First-principles data

Task: estimate the harmonic transition-state theory on optB88-vdW//rev-vdW-DF2 result for RuCl2(CO)(ads) → RuCl(CO)(ads) + Cl(ads) on the Ru(0001) surface (remark: the same calculation in rev-vdW-DF2 missed its lab check on barriers; the saddle is mainly another motion than the bond's breaking).
Answer: decadic logarithm of the forward rate coefficient in s⁻¹ at 200 °C 12.1, decadic logarithm of the forward rate coefficient in s⁻¹ at 300 °C 12.2, decadic logarithm of the forward rate coefficient in s⁻¹ at 400 °C 12.3 and log10 of the reverse rate constant in s⁻¹ at 300 °C, per site at unit coverages 5.5

Task: estimate the harmonic transition-state theory on r2SCAN+rVV10//rev-vdW-DF2 result for NH* → H* + N* on Mo(111) (remark: the same calculation in rev-vdW-DF2 missed its lab check on barriers).
Answer: decadic logarithm of the forward rate coefficient in s⁻¹ at 200 °C 6.4, decadic logarithm of the forward rate coefficient in s⁻¹ at 300 °C 7.6, decadic logarithm of the forward rate coefficient in s⁻¹ at 400 °C 8.5 and log10 of the reverse rate constant in s⁻¹ at 300 °C, per site at unit coverages 2.8